Calculated properties

[RPBE] F solute at the (10-12)[1-210] symmetrical tilt grain boundary in hcp Ru, one solute atom per 0.69 nm² (remark: only its sign in r2SCAN was checked against measurements): change in Griffith work of interfacial separation per solute atom (Rice-Wang, negative if embrittling), solute kept at the site where cleavage finds it = -3.05 eV
[r2SCAN meta-GGA] Ta at the Σ5 (001) twist grain boundary in bcc Mo, one solute atom per 0.99 nm² (remark: only its sign was checked against measurements): Δ(2γ_int) per solute atom in the Rice-Wang model, solute at its most stable site on either fracture surface (negative = embrittling) = 0.18 eV, areal change in separation energy caused by the solute, for the most favorable site on either fracture surface = 0.03 J/m2
[DFT (PBEsol)] Si substituting for Al at the coincidence interface of NiAl(110) with bcc Ta(110), one solute atom per 0.70 nm², matched at 2:3 surface cells, rotated by 0°, Ta strained by 0.1% and 0.1% (remark: the same calculation in r2SCAN missed its lab check; an idealized interface, with no sites tried inside the Ta; the conductor would break within itself first): solute-induced change in the work of separation per solute atom in the Rice-Wang model, solute on the NiAl side after fracture (negative = embrittling) = 0.09 eV
[RPBE] Cu at the Σ5 (210)[001] symmetric tilt grain boundary in fcc Rh, one solute atom per 0.81 nm² (remark: only its sign in r2SCAN was checked against measurements): Δ(2γ_int) per solute atom in the Rice-Wang model, solute at its most stable site on either fracture surface (negative = embrittling) = -0.55 eV
[RPBE] Cu(Ag) Σ11 (332)/[1-10] symmetric tilt grain boundary, fcc Cu host with Ag at the boundary, one solute atom per 1.20 nm² (remark: only its sign in r2SCAN was checked against measurements): change in Griffith work of interfacial separation per solute atom (Rice-Wang, negative if embrittling), solute kept at the site where cleavage finds it = -0.12 eV
[DFT (PBEsol)] Mg substituting for Al at the (101)[010] symmetric tilt grain boundary in θ-CuAl2, one solute atom per 0.92 nm² (remark: not checked against measurements; a lower structure of the clean boundary exists): Δ(2γ_int) per solute atom in the Rice-Wang model, solute at its most stable site on either fracture surface (negative = embrittling) = -0.16 eV
[RPBE] substitutional Si on Ru sites at the RuAl(110)/TaN(0001) interface (WC-type TaN, Ta-terminated), one solute atom per 1.51 nm², matched at 6:10 surface cells, rotated by 24.7°, TaN strained by 1.6% and -0.5% (remark: the same calculation in r2SCAN missed its lab check; an idealized interface, with no sites tried inside the TaN; a lower, rearranged form isn't counted; the conductor would break within itself first): solute-induced change in the work of separation per solute atom in the Rice-Wang model, solute on the TaN side after fracture (negative = embrittling) = -0.46 eV
[DFT (PBEsol)] Cl substituting for Mo at the coincidence interface of tetragonal MoSi2(110) with Si-terminated 3C-SiC(111), one solute atom per 0.71 nm², matched at 4:9 surface cells, rotated by 0.1°, SiC strained by -2% and -2.3% (remark: the same calculation in r2SCAN missed its lab check; an idealized interface, with no sites tried inside the SiC; includes a transfer of charge that parted faces wouldn't have): solute-induced change in the work of separation per solute atom in the Rice-Wang model, solute on the SiC side after fracture (negative = embrittling) = -4.00 eV